Computed values

We ran r2SCAN+U on triclinic Mn2Ti3V(PO4)6 (space group P1) and found that its m_e* (DOS) is 17 m0, its effective DOS N_c (T = 300 K) is 1.7e+21 per cm³, its gap to the next-higher conduction band in the same spin channel is 0.01 eV, its m*_DOS,h is 17 m0, its valence band effective density of states N_v at 300 K is 1.7e+21 per cm³ and its energy offset ΔE to the next same-spin valence band is 0.86 eV.
We ran r2SCAN+rVV10 on triclinic TcCl2F5 (space group P-1) and found that its m_e* (DOS) is 9.4 m0, its effective DOS N_c (T = 300 K) is 7.2e+20 per cm³, its gap to the next-higher conduction band in the same spin channel is 0.95 eV, its effective mass (holes) is 6.2 m0, its m*_DOS,h is 6.6 m0 and its valence band effective density of states N_v at 300 K is 4.3e+20 per cm³.
When Ag2V2O7 (space group C2/m) is calculated with r2SCAN, the m_e* (DOS) is 3.1 m0, the effective DOS N_c (T = 300 K) is 1.4e+20 per cm³, the gap to the next-higher conduction band in the same spin channel is 2.16 eV, the effective mass (holes) is 3.6 m0, the m*_DOS,h is 8.5 m0 and the valence band effective density of states N_v at 300 K is 6.3e+20 per cm³.
We ran r2SCAN+rVV10 on C12H12ClN3O5 (space group P-1) and found that its m_e* (DOS) is 4.7 m0, its effective DOS N_c (T = 300 K) is 2.6e+20 per cm³, its E_CB2 − E_CB1 is 0.00 eV, its effective mass (holes) is 6.5 m0, its m*_DOS,h is 7.8 m0 and its valence band effective density of states N_v at 300 K is 5.4e+20 per cm³.